DFT results

| Compound | Symmetry | System | Functional | Result |
|---|---|---|---|---|
| D019 Co₃W | - | +3% biaxial strain in the (10-10) plane | r2SCAN+rVV10 | DOS within ~0.2 eV of EF 0.531 states/eV per atom; DOS spin polarization near EF 3.91 %; maximum spin magnetic moment on a single atom 1.000 μ_B |
| CTiV | Cmmm | - | PBEsol | DOS within ~0.2 eV of EF 0.561 states/eV per atom; intraband plasma frequency ωp (isotropic average) 3.656 eV; product of resistivity and electron mean free path, averaged over directions 12.67 10⁻¹⁶ Ω m² |
| ordered In₀.₆Al₀.₄P₀.₈Sb₀.₂ | R3m | +3% biaxial strain in the (0001) plane | optB86b-vdW | DOS within ~0.2 eV of EF 0.031 states/eV per atom |
| C₂Ta₃Ti | Pm | - | SCAN | DOS within ~0.2 eV of EF 0.586 states/eV per atom |